Calculated properties

Task: estimate the HSEsol result for zinc-blende AlSb (-1% equibiaxial strain in (111)).
Answer: calculated E_g 1.62 eV
As measured, unstrained AlSb (F-43m) has a band gap of 1.65 eV (300 K).

Task: estimate the HSE06 hybrid DFT result for Sn2S2SeTe (P3m1) (on the lattice of Ti2S2SeTe).
Answer: calculated E_g 0.00 eV

Q: What does mBEEF give for Sc3Ru2Ni (P4/mmm)?
A: The calculated E_g is 0.00 eV.

Task: estimate the DSH result for monoclinic ScTaO₄ (C2/m).
Answer: calculated E_g 6.70 eV

Q: What does HSE06 hybrid DFT give for monoclinic Ba₂SiTe₄ (P2₁/m)?
A: The calculated E_g is 1.88 eV.

Task: estimate the r2SCAN meta-GGA result for Rb2HfCl2I4 (C2/m).
Answer: calculated E_g 2.70 eV

Task: estimate the HSE06 hybrid DFT result for orthorhombic Mg₂GeZnO₄ (Pmm2).
Answer: calculated E_g 2.37 eV

Task: estimate the r2SCAN meta-GGA result for orthorhombic NaTlSSe (I2₁2₁2₁).
Answer: calculated E_g 1.26 eV

Q: What does TPSS give for orthorhombic GaBP₂ (Pmc2₁)?
A: The calculated E_g is 0.33 eV.

Task: estimate the r2SCAN+SOC result for trigonal HfMn₂Pt₉ (P3̄m1).
Answer: calculated E_g 0.00 eV

Q: What does HSE06 hybrid DFT give for tetragonal SrCdBiF (P4/nmm)?
A: The calculated E_g is 0.91 eV.

Q: What does DFT (PBEsol) give for tetragonal Cu₃Ga₂Al (P4/mmm)?
A: The calculated E_g is 0.00 eV.